With r2SCAN meta-GGA, we obtain for NiIr4 (I4/m) an EFG tensor eigenvalue V_zz for Ir of -4.42 ×10²¹ V/m² and an EFG asymmetry parameter η at the Ir site of 0.95.